Calculated properties

- WNbSe₄ [P6̄m2], P atom occupying a Se lattice site (next to 3 W), 25% P: r2SCAN+rVV10 (remark: doubtful) mean density of states in a window of roughly ±0.4 eV centred on EF 0.622 states/eV per atom
- TaMoS₂Se₂ [P6̄m2], I atom occupying a S lattice site, 1 in 8: rev-vdW-DF2 mean density of states in a window of roughly ±0.4 eV centred on EF 0.280 states/eV per atom